Computed values

We ran DFT (PBEsol) on O diffusion within the Σ5 symmetric tilt grain boundary with (310) boundary plane and [001] tilt axis in fcc Cu (remark: the same calculation in r2SCAN missed its lab check) and found that its oxygen interstitial migration energy in the [001] direction is 0.32 eV and its oxygen interstitial migration energy in the [1-30] direction is 0.71 eV. When O diffusion along the (10-13)[1-210] symmetric tilt grain boundary in hcp Ru is calculated with DFT (PBEsol) (remark: the same calculation in r2SCAN missed its lab check), the oxygen interstitial migration energy in the [1-210] direction is 0.61 eV and the oxygen interstitial migration energy in the [30-3-2] direction is 2.09 eV. When O diffusion within the Σ5 symmetric tilt grain boundary with (310) boundary plane and [001] tilt axis in fcc Rh is calculated with DFT (r2SCAN) (remark: this method missed its lab check), the oxygen interstitial migration energy in the [001] direction is 0.69 eV and the oxygen interstitial migration energy in the [1-30] direction is 0.71 eV. We ran RPBE on diffusion of O along the coincidence interface between Rh(111) and Ti-terminated TiN(111) (16:13 surface unit cells, twist angle 13.9°, in-plane strain in TiN of -0.4% and -0.4%) (remark: the same calculation in r2SCAN missed its lab check; an idealized interface) and found that its oxygen interstitial migration energy in the [-101] direction is 1.20 eV and its oxygen interstitial migration energy in the [1-21] direction is 1.20 eV.